polar orthorhombic (Pca21) ZrO2 with Y on 3.12% of the cation sites and F on 1.56% of the anion sites, stress-free, one quasi-random Zr31YO63F cell
functional: GGA-PBEsol
remark: not checked against measurements
a-axis lattice parameter: 5.264 Å
b: 5.060 Å
c-axis lattice constant: 5.083 Å

wurtzite-type GaN with indium substituted on 16.7% of the cation sites, zero pressure, one Ga₄₀In₈N₄₈ SQS
functional: r2SCAN meta-GGA
remark: not checked against measurements
a-axis lattice parameter: 3.244 Å
c-axis lattice constant: 5.272 Å

perovskite phase of LaScO₃, (001)-oriented film under -2% biaxial strain, space group P21/m, pseudocubic setting with a ≤ b
functional: r2SCAN+rVV10
remark: not checked against measurements
cell length a: 3.961 Å
lattice constant b: 3.961 Å
c lattice parameter: 4.112 Å
volume per formula unit: 64.50 Å3
average bond angle at anions shared by neighboring octahedra: 148.9 deg
maximum deviation of the cell angles from 90°: 0.9 deg

cation-deficient wurtzite Al₀.₆₇Sc₀.₃₃N with 4.17% of cation sites vacant to compensate O on 12.5% of anion sites, zero pressure, one Al₃₀Sc₁₆N₄₂O₆ SQS
functional: DFT-LDA
remark: not checked against measurements
a-axis lattice parameter: 3.255 Å
c-axis lattice constant: 4.883 Å

cubic rocksalt (B1) AlN with magnesium and zirconium substituting 12.5% and 12.5% of the cations, respectively, zero pressure, one Al₃₆Mg₆Zr₆N₄₈ SQS
functional: DFT-LDA
remark: not checked against measurements
a-axis lattice parameter: 4.138 Å

wz-AlN:Mg,Ti with 16.7% Mg and 16.7% Ti as percentages of all cation sites, (0001) film, equibiaxial strain +3%, one SQS realization, cell contents Al₃₂Mg₈Ti₈N₄₈
functional: GGA-PBEsol
remark: not checked against measurements
a-axis lattice parameter: 3.289 Å
c-axis lattice constant: 4.815 Å

ZrO₂:Ba (Pca2₁, 3.12% cation-site substitution, 1.56% of O sites vacant for charge balance), (001) film, equibiaxial strain 0%, one SQS realization, cell contents Zr₃₁BaO₆₃
functional: GGA-PBEsol
remark: not checked against measurements
a-axis lattice parameter: 5.276 Å
b: 5.052 Å
c-axis lattice constant: 5.098 Å

wurtzite AlN with Be on 8.33% of the cation sites and Sn on 8.33% of the cation sites, stress-free, one quasi-random Al40Be4Sn4N48 cell
functional: r2SCAN+rVV10
remark: not checked against measurements
a-axis lattice parameter: 3.119 Å
c-axis lattice constant: 4.991 Å

wurtzite GaN with Ge on 12.5% of the cation sites and compensating vacancies on 4.17% of the cation sites, stress-free, one quasi-random Ga40Ge6N48 cell
functional: r2SCAN meta-GGA
remark: not checked against measurements
a-axis lattice parameter: 3.180 Å
c-axis lattice constant: 5.171 Å

w-ZnO containing uncompensated V_O at 4.17% of the O sites, Zn₄₈O₄₆ cell at its equilibrium lattice parameters
functional: r2SCAN+rVV10
remark: not checked against measurements
a-axis lattice parameter: 3.206 Å
c-axis lattice constant: 5.151 Å

wz-AlN:Be,Sn with 4.17% Be and 4.17% Sn as percentages of all cation sites, zero pressure, one Al₄₄Be₂Sn₂N₄₈ SQS
functional: r2SCAN+rVV10
remark: not checked against measurements
a-axis lattice parameter: 3.110 Å
c-axis lattice constant: 4.985 Å

Chevrel-phase Mo₃S₄
functional: r2SCAN meta-GGA
lattice parameter a (hexagonal setting): 9.255 Å
c-axis length of the hexagonal unit cell: 10.943 Å

rutile TiO2 with 1 Al for Ti and 1 interstitial Li in 16 formula units, lowest arrangement found, stress-free, space group Cm, the ideal rutile cell's axes a ≤ b
functional: DFT-LDA
remark: not checked against measurements; the rutile cell can't hold a distortion that may lower it
cell length a: 4.533 Å
lattice constant b: 4.598 Å
c lattice parameter: 2.909 Å
volume per formula unit: 30.31 Å3
maximum deviation of the cell angles from 90°: 0.3 deg

B3-type Al₀.₇₅Sc₀.₂₅N with La at 16.7% cation-site occupancy, zero pressure, one Al₂₈Sc₁₂La₈N₄₈ SQS
functional: GGA-PBEsol
remark: not checked against measurements
a-axis lattice parameter: 4.665 Å

CaGa₄ in No. 139
functional: r2SCAN meta-GGA
a-axis length: 4.325 Å
c lattice constant: 10.620 Å
experiment: a = 4.365, c = 10.65 Å (BaAl4 type)

wurtzite Al₀.₇₅Sc₀.₂₅N doped with Zr (6.25% of cation sites), charge-compensated by cation vacancies (2.08% of cation sites), (0001) film, equibiaxial strain +2%, one SQS realization, cell contents Al₃₂Sc₁₂Zr₃N₄₈
functional: r2SCAN+rVV10
remark: not checked against measurements
a-axis lattice parameter: 3.341 Å
c-axis lattice constant: 4.811 Å

a (111) superlattice of rock-salt SrO and BaO, 2 and 1 cation planes in turn, stress-free, space group P-3m1, pseudocubic axes a ≤ b ≤ c
functional: GGA-PBEsol
remark: not checked against measurements
cell length a: 5.247 Å
lattice constant b: 5.247 Å
c lattice parameter: 5.247 Å
volume per formula unit: 36.12 Å3
maximum deviation of the cell angles from 90°: 0.2 deg

Si-doped zinc-blende Al₀.₆₇Sc₀.₃₃N (12.5% of cation sites) with 4.17% compensating cation vacancies, zero pressure, one Al₂₄Sc₁₆Si₆N₄₈ SQS
functional: DFT-LDA
remark: not checked against measurements
a-axis lattice parameter: 4.478 Å

Hf₀.₅Zr₀.₅O₂:Ga (Pca2₁, 6.25% cation-site substitution, 1.56% of O sites vacant for charge balance), (111) film, equibiaxial strain +1%, one SQS realization, cell contents Hf₁₅Zr₁₅Ga₂O₆₃
functional: r2SCAN meta-GGA
remark: not checked against measurements
a-axis lattice parameter: 5.290 Å
b: 5.052 Å
c-axis lattice constant: 5.084 Å

KCu₄S₃ in No. 123
functional: r2SCAN meta-GGA
a-axis length: 3.854 Å
c lattice constant: 9.307 Å
experiment: a = 3.908, c = 9.28 Å (KCu4S3 type, single crystal, X-ray diffraction)

Ruddlesden-Popper-type Sr₄Ti₃O₁₀, (001) film at +2% biaxial strain, space group Aea2, the ideal Ruddlesden-Popper cell's axes a ≤ b
functional: r2SCAN+rVV10
remark: not checked against measurements
cell length a: 3.971 Å
lattice constant b: 3.971 Å
c lattice parameter: 27.714 Å
volume per formula unit: 218.53 Å3
average bond angle at anions shared by neighboring octahedra: 174.1 deg

Al,Ge-codoped polar orthorhombic (Pca2_1) HfO₂ with Al on 12.5% and Ge on 6.25% of the cation sites and compensating vacancies on 3.12% of the O sites, zero pressure, one Hf₂₆Al₄Ge₂O₆₂ SQS
functional: HSE06 hybrid DFT
remark: not checked against measurements; the polar phase is strongly distorted
a-axis lattice parameter: 5.239 Å
b: 4.993 Å
c-axis lattice constant: 5.007 Å

180° domain wall on the (21-30) plane in wurtzite Al₀.₆₆₇Sc₀.₃₃₃N, an IDB* broken by a kink at every 2.5 cells, which steps forward by shifting these kinks along, for one random draw of 216 sites with no configurational averaging
functional: r2SCAN+rVV10
a_single-domain: 3.258 Å
c_single-domain: 5.015 Å

perovskite SrTiO3 with 3 Ba for Sr in 4 formula units, lowest arrangement found, (111) film at 0% biaxial strain, space group Pm, pseudocubic axes a ≤ b ≤ c
functional: DFT-LDA
remark: not checked against measurements; for one orientation of the dopants
cell length a: 3.920 Å
lattice constant b: 3.927 Å
c lattice parameter: 3.927 Å
volume per formula unit: 60.44 Å3
average bond angle at anions shared by neighboring octahedra: 174.9 deg
maximum deviation of the cell angles from 90°: 0.1 deg

a (100) superlattice of rutile TiO2 and ZrO2, 1 and 3 cation planes in turn, stress-free, space group P2, the ideal rutile cell's axes
functional: GGA-PBEsol
remark: not checked against measurements
cell length a: 4.782 Å
lattice constant b: 4.779 Å
c lattice parameter: 3.209 Å
volume per formula unit: 36.66 Å3
maximum deviation of the cell angles from 90°: 1.0 deg

zinc blende GaN with Sc on 12.5% of the cation sites, stress-free, one quasi-random Ga42Sc6N48 cell
functional: DFT-LDA
a-axis lattice parameter: 4.500 Å

polar orthorhombic (Pca21) ZrO2 with N on 1.56% of the anion sites and F on 1.56% of the anion sites, stress-free, Zr32O62NF cell
functional: r2SCAN+rVV10
remark: not checked against measurements
a-axis lattice parameter: 5.271 Å
b: 5.065 Å
c-axis lattice constant: 5.091 Å

indium-doped bulk AlN in the graphite-like hexagonal phase (sheets held planar, 16.7% total doping on a cation basis, alternating doped and undoped sheets), Al₄₀In₈N₄₈ cell at its equilibrium lattice parameters
functional: DFT-LDA
remark: not checked against measurements
a-axis lattice parameter: 3.347 Å
c-axis lattice constant: 4.290 Å

wurtzite ZnO doped with Sn (4.17% of cation sites), charge-compensated by cation vacancies (4.17% of cation sites), zero pressure, one Zn₄₄Sn₂O₄₈ SQS
functional: r2SCAN+rVV10
remark: not checked against measurements
a-axis lattice parameter: 3.256 Å
c-axis lattice constant: 5.114 Å

RbCu₄Se₃ in No. 123
functional: r2SCAN meta-GGA
a-axis length: 4.013 Å
c lattice constant: 9.996 Å

wurtzite-type GaN with gadolinium substituted on 16.7% of the cation sites, (0001) film, equibiaxial strain +1%, one SQS realization, cell contents Ga₄₀Gd₈N₄₈
functional: r2SCAN+rVV10
remark: not checked against measurements
a-axis lattice parameter: 3.323 Å
c-axis lattice constant: 5.226 Å

polar orthorhombic ZrO₂ with both Ge substitution (3.12% of cation sites) and uncompensated O-site vacancies (3.12% of O sites), zero pressure, one Zr₃₁GeO₆₂ SQS
functional: r2SCAN meta-GGA
remark: not checked against measurements
a-axis lattice parameter: 5.295 Å
b: 5.068 Å
c-axis lattice constant: 5.109 Å